| crystal | space group | functional | result |
|---|---|---|---|
| Li2AgIn4Rh5F30 | P-3, No. 147 | r²SCAN | volume per atom 12.8 Å³/atom |
| technetium germanide (TcGe2) | I4/mmm, No. 139 | r²SCAN | net spin moment 0.00 Bohr magnetons per atom |
| Co5NiGeSi | P21/m | r²SCAN | crystal density 8.54 g/cm3; ΔE vs. competing phases 59 meV/atom; energy of cohesion 4.73 eV/atom; density of states at the Fermi level 0.64 per eV per atom |
| yttrium zirconium nitride (YZr3N4) | P63/mmc, No. 194 | r²SCAN | ΔE_f -1.95 eV/atom |